We ran DFT (r2SCAN) on ZnKSF in P6$_3$mc, hexagonal and found that its calculated smallest direct gap is 3.17 eV.
We ran r²SCAN+rVV10 on YAgK$_2$Cl$_6$ in P2$_1$/c, monoclinic and found that its calculated smallest direct gap is 4.29 eV.